First-principles data

With PBEsol + Boltzmann transport with a constant relaxation time, we obtain for CsCl-type YAu (r2SCAN-optimized geometry) (remark: the same calculation in r2SCAN missed its lab check on Hall coefficients for a constant mean free path) a low-field Hall coefficient R0 at T = 295 K of 0.864 ×10⁻¹⁰ m³/C. Calculations on NiSi (space group Pnma) (0.2 at.% excess Si) with PBEsol + transition-state theory with r2SCAN vibrations (remark: the same calculation in r2SCAN missed its lab check on diffusion in compounds; a lower path may exist) yield an Arrhenius activation energy of the b-axis net-transport diffusion coefficient (not the tracer one) of Ni at 300 °C of 2.05 eV, a base-10 logarithm of the net-transport diffusion coefficient of nickel along [010], as distinct from its tracer value, in cm²/s at 100 °C of -31.1, a base-10 logarithm of the net-transport diffusion coefficient of nickel along [010], as distinct from its tracer value, in cm²/s at 300 °C of -21.4 and a base-10 logarithm of the net-transport diffusion coefficient of nickel along [010], as distinct from its tracer value, in cm²/s at 400 °C of -18.8. With ωB97X-D3(BJ), we obtain for gaseous Ti(SiCl2F)F3 a net dipole moment of 1.15 D. With r2SCAN, we obtain for a-In-Ga-Zn-O (In:Ga:Zn = 1:1:2) containing an H_i defect (sample #2, 162 atoms) (remark: a learned potential made the glass; not checked against measurements) an average relative energy across all O sites, with the most stable configuration found as zero, charge +1 of 0.59 eV and a σE over all O sites, q = +1 of 0.35 eV. Calculations on w-Al0.67Sc0.33N:(Si,C) with Si substituting 8.33% of cations and C substituting 8.33% of anions (σ = 0, single SQS configuration, Al28Sc16Si4C4N44) with LDA yield a vL along c at constant D of 8.71 km s⁻¹. Calculations on Gd-Nb co-doped m-ZrO2 (P21/c), 3.12 cat% Gd and 3.12 cat% Nb (σ = 0, single SQS configuration, Zr30GdNbO64) with r2SCAN yield a mean static dielectric constant at fixed strain of 20.6, a lowest eigenvalue of the clamped static dielectric tensor of 16.8, an ε2^S (static, ε1^S ≤ ε2^S ≤ ε3^S, principal values) of 21.6 and a greatest principal value of the static relative permittivity tensor at zero strain change of 23.4. Calculations on KNbO3 in its perovskite form (P4mm phase, (001) film, biaxial strain of -2%) with r2SCAN+rVV10 (remark: not checked against measurements) yield a CN_eff(Nb) of 5.3, a maximum Nb displacement from the ideal position of 0.21 Å and a maximum O displacement from the ideal position of 0.01 Å. Calculations on an O vacancy near the interface of orthorhombic Hf0.5Zr0.5O2(100) on amorphous SiO2 (3.0 Å into the orthorhombic Hf0.5Zr0.5O2 from interface 1, at a site bonded to 2 Hf + 2 Zr, Fermi level at the VBM of orthorhombic Hf0.5Zr0.5O2, against O2 molecules) with HISS (remark: one site in one model; a nearby site is lower; a lower state of another sort isn't counted; not checked against measurements) yield a ΔEf, charge state +2 of -2.91 eV.